Calculated properties

According to DFT (PBEsol), ordered K0.5Na2.5SbO4 in P2 has a mean distance from K to its 2 nearest neighbours of 2.504 Å and a mean distance from Na to its 2 nearest neighbours of 2.330 Å.